DFT results

fully H-covered Ge(111) surface (one terminal H per first-layer Ge), band of the symmetric N-C stretch of CH3 bonded to N (3 modes per cell) at the reacting site after the step Ge-H* + Hf(NMe2)4 → Ge-Hf(NMe2)3* + HNMe2, cell area 1.2 nm² by rev-vdW-DF2 (remark: the product may have lower forms) -> intensity-weighted band centre (harmonic) 945 cm⁻¹
a-Al2O3 with 7.2 surface OH sites per nm², band of the Al-O stretch of OH bonded to Al (mixed with the motion of the slab's own bonds; the higher in wavenumber of 2 such; one mode per cell) at the reacting site before the step O-H* + HfCl4 → O-HfCl3* + HCl, cell area 1.1 nm² by rev-vdW-DF2 (remark: such values missed their lab check in r2SCAN+rVV10; one small patch, and a learned potential made the glass; other bonds also changed, which the equation doesn't show) -> harmonic frequency 808 cm⁻¹
hydroxylated (101) face of α-cristobalite SiO2 with 4.9 OH nm⁻² present as single silanols, band of the antisymmetric deformation of CH3 bonded to C (mixed with the scissor of CH2 bonded to C and N; 4 modes per cell) at the reacting site after the step O-SiMe3* + SiH2(NEt2)2 → O-SiH2(NEt2)* + SiMe3(NEt2) (earlier: SiMe3(NMe2) binds at O-H and loses NMe2 as HNMe2), cell area 1.6 nm² by r2SCAN+rVV10 (remark: such values missed their lab check in r2SCAN+rVV10; the product may have lower forms) -> intensity-weighted band centre (harmonic) 1488 cm⁻¹, harmonic wavenumber with deuterium substituted for hydrogen 1069 cm⁻¹
clean Ru(0001), band of the in-plane vibration of H bonded to three Ru (mixed with the up-and-down vibration of H bonded to three Ru; the highest in wavenumber of 3 such; one mode per cell) at the reacting site after the step SiH2Cl* → SiH2* + Cl* (earlier: SiH2Cl2 dissociates at its bond to Cl), cell area 1.0 nm² by DFT (PBEsol) (remark: such values missed their lab check in r2SCAN+rVV10; two H had left the Si atom beforehand, which the equation doesn't show; the product may have lower forms) -> harmonic frequency 947 cm⁻¹
(0001) face of beta-Si3N4 carrying 6.0 NH2 sites and 6.0 NH sites per nm², band of the Si-N stretch of NH2 bonded to Si (2 modes per cell) at the reacting site before the step N-H* + SiMe3Cl → N-SiMe3* + HCl, cell area 1.5 nm² by DFT (PBEsol) (remark: such values missed their lab check in r2SCAN+rVV10) -> intensity-weighted band centre (harmonic) 827 cm⁻¹
3C-SiC, interstitial N (N_i), 3C polytype, charge 0, C2v symmetry, local vibrational mode: the 2nd highest of 4, mostly of atoms other than the defect's N by DFT (r2SCAN) -> harmonic vibrational frequency 1050 cm⁻¹, harmonic LVM frequency ω with ¹³C instead of ¹²C at one C neighbor 1.39 Å from the defect N atom 1018 cm⁻¹
gallium arsenide (GaAs), Be-N pair (Be_Ga–N_As), charge -1, C3v symmetry, local vibrational mode: the highest of 4, shared by the defect's N and Be by RPBE at r2SCAN's lattice -> harmonic vibrational frequency (64-site supercell, single k-point) 578 cm⁻¹
C in Fd-3m, Ge on C's site next to interstitial C, charge -2, Cs symmetry, local vibrational mode: the 3rd highest of 5 found about its light atoms, mostly of atoms other than the defect's C by DFT (r2SCAN) (remark: the defect has a further local mode, which wasn't calculated) -> harmonic vibrational frequency 1493 cm⁻¹, harmonic frequency with one ¹²C atom 1.33 Å from the defect's C replaced by ¹³C 1475 cm⁻¹